1. tungsten ditelluride (space group Pmn2_1, orthorhombic): GGA-PBEsol D(E) averaged from about 0.4 eV below to about 0.4 eV above E_F 0.295 states/eV per atom
2. Ru2Ni (space group P-3m1, trigonal): GGA-PBEsol computed energy gap 0.00 eV
3. RhNiAs (space group P4/nmm, tetragonal), H_i (q = 0) defect, 24-atom supercell, referenced to the pure elements: GGA-PBEsol formation energy E_f 1.03 eV
4. cubic spinel cadmium indate: GGA-PBE m_e* 0.15 m_0
5. HfNbC2 (space group Pmmn), (010) surface, 9.1 Å film: DFT-LDA workfunction 4.04 eV
6. rock-salt hafnium carbide, Zr_Hf defect, substitution level 1/16: optB88-vdW D(E) averaged from about 0.4 eV below to about 0.4 eV above E_F 0.141 states/eV per atom
7. Sb6Se2Te7 (space group C2/m), sheet, 1 layer: DFT-LDA ionization energy 5.29 eV
8. Sc2Ti2O7 (space group C2/m), Mg substituting for Sc, 16.7% Mg: GGA-PBEsol computed largest energy gap near the Fermi level 3.578 eV, computed electronic gap between occupied and empty levels 0.000 eV